AlB$_{2}$P$_{3}$ in Imm2
functional: PBEsol
mean Al–neighbor distance (4 nearest neighbors): 2.319 Å